Simulation summary

MS-B86bl run on Ba2CuS3 [Immm] finished: theoretical band gap = 0.00 eV
MS-B86bl run on ordered Sr0.5Ca0.5AuP [Imm2] finished: volume = 22.4 Å³ per atom
LDA run on SnSe [P21/m], P = 1.5 GPa (remark: without LO-TO splitting) finished: highest zone-center phonon = 175 cm⁻¹
PET-OMAD-S (machine-learned potential) run on InAl2P2As [I-4m2] finished: volume = 22.8 Å³ per atom